rhombohedral Pb3ZnSTe3 (R3m, No. 160), lattice fixed to that of Pb3CdSTe3 by HSE06 hybrid DFT (remark: doubtful: a control may not isolate what it is meant to, or may not be quite as described) => ⟨d_NN⟩ 2.972 Å, mean Zn-site bond distance (CN = 6) 3.010 Å
rhombohedral KB2BiO6 (R-3, No. 148), lattice fixed to that of KB2SbO6 by r2SCAN meta-GGA => ⟨d_NN⟩ 1.564 Å, mean Bi-site bond distance (CN = 6) 2.085 Å
tetragonal GaAl4N2P3 (I-4m2, No. 119), -3.6% biaxial strain parallel to (001), zero out-of-plane strain by r2SCAN meta-GGA => ⟨d_NN⟩ 2.065 Å, shortest bond length from Ga to its first coordination sphere 2.237 Å, d_max from Ga to its first coordination shell 2.237 Å
tetragonal hafnium tin lead arsenide Hf4SnPbAs6 (I-42m, No. 121), lattice fixed to that of Hf4PbGeAs6 by DFT (PBEsol) => ⟨d_NN⟩ 2.722 Å, mean Sn-site bond distance (CN = 8) 2.809 Å